La3CuO6 (1 1 0) surface (P2/m, No. 10), 9.5 Å film by DFT-r2SCAN → theoretical energy gap 1.02 eV
Hf2ZrN (1 0 0) surface (Pnna, No. 52), 11.1 Å film by DFT-r2SCAN → theoretical energy gap 0.00 eV